| compound | space group | method | remark | result |
|---|---|---|---|---|
| Sr₂AuO₂Br | R3̄m, no. 166 | TASK | doubtful | harmonic average of the effective mass of holes over crystal directions 6.960 m0 |
| Hf₂TiGeC₄ | P3m1, no. 156 | mTASK | - | harmonic average of the effective mass of holes over crystal directions 1.210 m0 |
| Ca₂PdSe | R3̄m, no. 166 | DFT-r2SCAN | doubtful | harmonic average of the effective mass of holes over crystal directions 0.177 m0 |
| Al₅As₂Sb₃ | I4̄m2, no. 119 | DFT-r2SCAN | - | harmonic average of the effective mass of holes over crystal directions 0.222 m0 |
| YAgO2 | C2/m | DFT-PBEsol | doubtful: it relaxed to a cell whose proportions differ from the given one's by over 8% | harmonic average of the effective mass of holes over crystal directions 0.756 m0; G_VRH 31.11 GPa; VRH Young's modulus 85.75 GPa; C11 177.7 GPa; C12 63.62 GPa |
| AsBi3P2 | Cm | r2SCAN+D3(BJ) | doubtful | harmonic average of the effective mass of holes over crystal directions 0.348 m0 |
| CdMg₃Se₂STe | Cm, no. 8 | DFT-HSE06 | doubtful | harmonic average of the effective mass of holes over crystal directions 0.559 m0 |
| Sr2HgO3 | R-3m | mTASK | - | harmonic average of the effective mass of holes over crystal directions 1.612 m0 |
| B₄P₂AsSb | P3m1, no. 156 | LMBJ | - | harmonic average of the effective mass of holes over crystal directions 0.329 m0 |
| Li₂BaGeSe₂S₂ | Fmm2, no. 42 | DFT-PBEsol | - | harmonic average of the effective mass of holes over crystal directions 0.795 m0; G_VRH 19.86 GPa; VRH Young's modulus 50.89 GPa; ν (Hill average) 0.281; v_L (polycrystal) 4.052 km s⁻¹ |
| K₂ScF₅ | P4/mmm, no. 123 | DFT-HSE06 | doubtful | harmonic average of the effective mass of holes over crystal directions 4.673 m0 |
| Cd3As2O8 | P-1 | DFT-r2SCAN | - | harmonic average of the effective mass of holes over crystal directions 1.694 m0 |
| K₂LaYO₄ | P2/m, no. 10 | r2SCAN+D3(BJ) | - | harmonic average of the effective mass of holes over crystal directions 1.199 m0 |
| Al₂CS | P4̄m2, no. 115 | DFT-PBEsol | - | harmonic average of the effective mass of holes over crystal directions 0.453 m0; G_VRH 66.45 GPa; VRH Young's modulus 167.8 GPa; C11 245.7 GPa; C12 26.11 GPa |
| Ga₃Al₃P₄As₂ | P3m1, no. 156 | DFT-r2SCAN | - | harmonic average of the effective mass of holes over crystal directions 0.281 m0 |
| CuBi₂MnO₆ | C2/m, no. 12 | HISS | not the ground state | harmonic average of the effective mass of holes over crystal directions 1.047 m0; largest on-site spin moment 2.782 μ_B |
| Cs₄RbCuO₂Se | P4/mmm, no. 123 | DFT-PBEsol | doubtful | harmonic average of the effective mass of holes over crystal directions 2.089 m0 |
| KBeP | P-6m2 | DFT-HSE06 | doubtful | harmonic average of the effective mass of holes over crystal directions 0.437 m0 |
| K₂InBiI₄Br₂ | P1, no. 1 | MVS | - | harmonic average of the effective mass of holes over crystal directions 0.282 m0 |
| In2Ga2S3Te | P3m1 | HLE17 | - | harmonic average of the effective mass of holes over crystal directions 0.332 m0 |
| CsAgI₂ | P4/nmm, no. 129 | r2SCAN+D4 | - | harmonic average of the effective mass of holes over crystal directions 0.646 m0 |
| GaAlBAs₃ | C222₁, no. 20 | DFT (LDA) | - | harmonic average of the effective mass of holes over crystal directions 0.218 m0 |
| Mg₂VO₄ | C2/m, no. 12 | DFT-r2SCAN | doubtful | harmonic average of the effective mass of holes over crystal directions 3.107 m0 |
| YScIn₂N₄ | P2/m, no. 10 | DFT (LDA) | doubtful | harmonic average of the effective mass of holes over crystal directions 0.593 m0 |